We ran GFN1-xTB (tight binding) on ordered Sn₀.₅Ge₀.₂₅Si₀.₂₅ in P4̄m2, tetragonal (ε_biax = +2.4% in the (001) plane) and found that its energy relative to the unstrained cell is 7.019 meV/atom and its mean in-plane stress, positive in tension is 1.672 GPa.